Simulation summary

Hf4Zr2S3 in P-1 by DFT (r2SCAN) -> DOS within ~0.4 eV of E_F 0.317 states/eV per atom, G_H 62.79 GPa, VRH-averaged elastic modulus E 163.1 GPa, mixing energy relative to Zr2S and Hf2S in the P-3m1 structure 2.151 meV/atom, Poisson's ratio (Voigt–Reuss–Hill average) 0.298, longitudinal wave velocity of the polycrystalline aggregate 4.842 km s⁻¹
K3WS4 in No. 217, neutral sulfur-on-tungsten antisite defect (S(W)), simulation box of 32 atoms by r2SCAN-L -> DOS within ~0.4 eV of E_F 0.421 states/eV per atom
Co2PtNi2Al5 in No. 99, neutral missing aluminum atom (v(Al)) (next to 5 Al, 4 Co and 4 Pt), simulation box of 40 atoms by DFT (PBEsol) -> DOS within ~0.4 eV of E_F 0.440 states/eV per atom
Ru2NiPtAl4 in No. 65 by DFT (r2SCAN) -> DOS within ~0.4 eV of E_F 0.211 states/eV per atom, mixing energy relative to RuPtAl2 and RuNiAl2 in the P4/mmm structure -2.106 meV/atom
Nb2MnSi2 in No. 127, substitutional antimony impurity at the silicon site (Sb(Si)), sublattice concentration 1/12 by DFT (PBEsol) (remark: not the ground state) -> DOS within ~0.4 eV of E_F 0.613 states/eV per atom, spin polarisation of the electronic states near the Fermi level -8.82 %, total magnetic moment per cell 13.03 μB, maximum site-projected spin moment 2.294 μB
SnAg2InBi in No. 156 by AM05 -> DOS within ~0.4 eV of E_F 0.387 states/eV per atom
Ni7Au2 in No. 162 by DFT (PBEsol) -> DOS within ~0.4 eV of E_F 1.472 states/eV per atom, spin polarisation of the electronic states near the Fermi level -63.55 %, maximum site-projected spin moment 0.655 μB
Hf3GaN2 in P63/mmc by optB88-vdW -> DOS within ~0.4 eV of E_F 0.382 states/eV per atom